Computed values

InGaSb2 (100) [zincblende (110)] grown on GeS (001); r²SCAN+rVV10 with HSE06 band edges; valence band discontinuity ΔE_v (positive if higher in InGaSb2): 0.648 eV; conduction band discontinuity ΔE_c (positive if higher in InGaSb2): -0.928 eV
KLaS2 (0001) grown on Bi2O2S (110); r²SCAN+rVV10 with HSE06 band edges; valence band discontinuity ΔE_v (positive if higher in KLaS2): 0.394 eV; conduction band discontinuity ΔE_c (positive if higher in KLaS2): 2.50 eV
SrN2O6 (110) grown on YPtSb (110); r²SCAN+rVV10 with HSE06 band edges; valence band discontinuity ΔE_v (positive if higher in SrN2O6): -5.34 eV; conduction band discontinuity ΔE_c (positive if higher in SrN2O6): -0.200 eV
SrN2O6 (100) grown on MgAl2O4 (100); r²SCAN+rVV10 with HSE06 band edges; valence band discontinuity ΔE_v (positive if higher in SrN2O6): -0.326 eV; conduction band discontinuity ΔE_c (positive if higher in SrN2O6): -1.81 eV
K2Se3 (110) grown on NaLuS2 (0001); r²SCAN+rVV10 with HSE06 band edges; valence band discontinuity ΔE_v (positive if higher in K2Se3): -0.244 eV; conduction band discontinuity ΔE_c (positive if higher in K2Se3): -2.01 eV
CaSe (100) grown on SiSe2 (110), lattice match 2; r²SCAN+rVV10 with HSE06 band edges; valence band discontinuity ΔE_v (positive if higher in CaSe): 1.68 eV; conduction band discontinuity ΔE_c (positive if higher in CaSe): 1.87 eV
hexagonal CuAlO2 (10-10) grown on TlBr (100); r²SCAN+rVV10 with HSE06 band edges; valence band discontinuity ΔE_v (positive if higher in CuAlO2): -0.837 eV; conduction band discontinuity ΔE_c (positive if higher in CuAlO2): 0.816 eV
P-3m1 Sm2O2Se(01-11) on Pmc21 AlInN2(100) [wurtzite (11-20)]; r²SCAN+rVV10 with HSE06 band edges (remark: 4f levels left out); valence band discontinuity ΔE_v (positive if higher in Sm2O2Se): 0.361 eV; conduction band discontinuity ΔE_c (positive if higher in Sm2O2Se): 0.818 eV